Computed values

crystal & symmetry & case & theory & remark & result \\
\hline
Al1 P1 S4 & C2/m & neutral S vacancy (VS) (1-fold site), 48-site supercell & r2SCAN+rVV10 & - & calculated widest gap in the density of states around EF 2.007 eV; calculated energy gap between occupied and unoccupied states 2.007 eV \\
Al1 As1 Ga3 P3 & Pmm2 & neutral As vacancy (VAs), 32-atom host supercell, chemical potentials taken from the elemental phases & SCAN+rVV10 & doubtful: it includes the strain energy of another functional's geometry & E_form 3.68 eV \\
N3 V4 & I4/mmm & vanadium-site Ti (Ti_{V}) (5-fold site), substituted fraction x = 1/20 & HSE06 & doubtful: it includes the strain energy of another functional's geometry & energy of substitution -1.19 eV \\
Ge1 Ni3 Te2 & P6₃/mmc & sheet, 1-layer & rMS-RPBEl & - & density of states within about 0.2 eV of the Fermi energy 0.523 states/eV per atom \\
Nb6 Pt1 V1 & I4/mmm & neutral antisite Nb on the Pt sublattice (Nb_{Pt}), 32-atom host supercell, chemical potentials taken from the elemental phases & HSE06 & doubtful: it includes the strain energy of another functional's geometry & E_form 1.44 eV \\
In2TeSe & P-3m1 & sheet, 1 layer & r2SCAN+D3(BJ) & - & calculated direct band gap 1.583 eV \\
Al1 Co2 Ni1 & I4̄m2 & (100) surface, 5.4 Å thick & r2SCAN & - & total magnetic moment per atom 0.94 μB per atom \\
Cu1 O4 Y2 & Cmce & (110) surface, 7.4 Å thick & SevenNet-l3i5 (machine-learned potential) & - & surface energy per unit area 1.38 J/m² \\
WGe2 & I4/mmm & In substituting for Ge, 1 in 18 & HSE06 & - & density of states within about 0.4 eV of the Fermi energy 0.198 states/eV per atom \\
stannite Cu₂HgGeS₄ & - & Cu-site Cd (CdCu), substituted fraction x = 1/8 & r2SCAN & - & calculated energy gap between occupied and unoccupied states 0.000 eV \\
In4 Rh3 & R3̄m & - & HSE12s & - & calculated band gap 0.00 eV \\
C1 N4 V1 Zr4 & Cm & Zr-site Sn (Sn_{Zr}) (site 4 of 4), substituted fraction x = 1/12 & r2SCAN & - & density of states within about 0.4 eV of the Fermi energy 0.378 states/eV per atom \\